Calculated properties

formula	space group	method	remark	result
AlLa$_3$O$_6$	Cmc2$_1$	G0W0 with the Bethe-Salpeter equation (from r²SCAN)	-	lowest direct excitonic transition energy from G₀W₀ and the Bethe–Salpeter equation 6.33 eV; calculated exciton binding energy E$_b$ accounted for in the optical band gap 0.67 eV
ZrS$_3$	P2$_1$/m	G0W0 with the Bethe-Salpeter equation (from r²SCAN)	-	lowest direct excitonic transition energy from G₀W₀ and the Bethe–Salpeter equation 2.09 eV; calculated exciton binding energy E$_b$ accounted for in the optical band gap 0.25 eV
T2-Al$_2$MgC$_2$	-	G0W0 with the Wannier-Mott model (from r²SCAN)	with the binding by the Wannier-Mott model	lowest direct excitonic transition energy from G₀W₀ and the Bethe–Salpeter equation 4.03 eV
SnMgLa$_2$O$_6$	P2$_1$/c	G0W0 with the Bethe-Salpeter equation (from r²SCAN)	-	lowest direct excitonic transition energy from G₀W₀ and the Bethe–Salpeter equation 6.28 eV; calculated exciton binding energy E$_b$ accounted for in the optical band gap 0.56 eV
AlSiTe	R$\bar{3}$m	G0W0 with the Wannier-Mott model (from r²SCAN)	with the binding by the Wannier-Mott model	lowest direct excitonic transition energy from G₀W₀ and the Bethe–Salpeter equation 2.30 eV
C$_{14}$H$_{12}$O$_3$N$_4$	P2$_1$	G0W0 with the Bethe-Salpeter equation (from r²SCAN)	-	lowest direct excitonic transition energy from G₀W₀ and the Bethe–Salpeter equation 2.58 eV; calculated exciton binding energy E$_b$ accounted for in the optical band gap 1.33 eV; S$_1$ exciton binding energy on the G₀W₀ band structure 1.33 eV
monoclinic Y$_2$O$_3$	C2/m	G0W0 with the Bethe-Salpeter equation (from r²SCAN)	-	lowest direct excitonic transition energy from G₀W₀ and the Bethe–Salpeter equation 5.71 eV; calculated exciton binding energy E$_b$ accounted for in the optical band gap 0.75 eV
C$_7$H$_7$N$_2$SBr	C2/c	G0W0 with the Bethe-Salpeter equation (from r²SCAN)	-	lowest direct excitonic transition energy from G₀W₀ and the Bethe–Salpeter equation 4.32 eV; calculated exciton binding energy E$_b$ accounted for in the optical band gap 1.47 eV; S$_1$ exciton binding energy on the G₀W₀ band structure 1.47 eV
ZnMg$_2$P$_2$	P3m1	G0W0 with the Wannier-Mott model (from r²SCAN)	with the binding by the Wannier-Mott model	lowest direct excitonic transition energy from G₀W₀ and the Bethe–Salpeter equation 2.36 eV
CaB2C2	I4/mcm	G0W0 with the Wannier-Mott model (from r²SCAN)	with the binding by the Wannier-Mott model	lowest direct excitonic transition energy from G₀W₀ and the Bethe–Salpeter equation 1.57 eV
In$_2$Ba$_3$O$_5$Cl$_2$	I4/mmm	G0W0 with the Bethe-Salpeter equation (from r²SCAN)	-	lowest direct excitonic transition energy from G₀W₀ and the Bethe–Salpeter equation 3.93 eV; calculated exciton binding energy E$_b$ accounted for in the optical band gap 0.35 eV
monoclinic NbAlO$_4$	-	G0W0 with the Bethe-Salpeter equation (from r²SCAN)	-	lowest direct excitonic transition energy from G₀W₀ and the Bethe–Salpeter equation 4.91 eV; calculated exciton binding energy E$_b$ accounted for in the optical band gap 1.24 eV